Simulation summary

formula, space group, case, observed, theory, computed E_gap [eV]
PbCl2, -, "sheet, two layers, parallel, Cl over a deeper Cl", -, DFT (LDA), 2.7
wurtzite MgO, -, -, "MgO (Fm-3m): band gap 7.7 eV (direct, optical)", PBEsol+D3(BJ), 3.3
VNbN2, "P-6m2, no. 187", -, -, SCAN, 0.0
Ge2SnSiO8, "P1, no. 1", superlattice with 2/2 periodicity, -, HSEsol, 4.7